Simulation summary

When cubic Ga₄Re₁₂W₁₃ (I-43m, No. 217) (spin polarisation off) is calculated with DFT-r2SCAN, the energy of formation is 0.1 eV/atom.

When the neutral Vac_{Nb} defect in rhombohedral Nb₆Y₆CaO₁₈ (R-3, No. 148) (in the niobium-rich limit) is calculated with DFT-r2SCAN, the defect formation energy is 3.6 eV.